First-principles data

formula	space group	theory	bulk modulus [GPa]	measured
Mg5SeS4	I4/mmm	r2SCAN+rVV10	78	-
Ca12(SeO)(O2)5F12	P1	r²SCAN	84	-
KTlCO3	C2/m, monoclinic	r2SCAN+rVV10	24	-
NiCu2	P-3m1, trigonal	r2SCAN+rVV10	192	-
ScPd4In3	I4/mmm, tetragonal	r²SCAN	133	-
Hf5AlPb2	I4/mcm	r²SCAN	117	-
Ti2GaSi3	Amm2, orthorhombic	r²SCAN	134	-
TiCoGa	P-62m, hexagonal	r²SCAN	156	-
K2CuTaSe4	Fddd, orthorhombic	r²SCAN	20	-
SrNi2Si	Pmmn, orthorhombic	r²SCAN	78	-
Na2CeMnO4	I-4m2, tetragonal	r2SCAN+U	96	-
alpha-Zr	P63/mmc, hexagonal	r²SCAN	95	bulk modulus = 89.2 GPa